Computed values

1. NbSeCl [#186]: r2SCAN+rVV10 heat of formation -1.32 eV/atom
2. SrCuO3 [Pm-3m]: r²SCAN heat of formation -1.53 eV/atom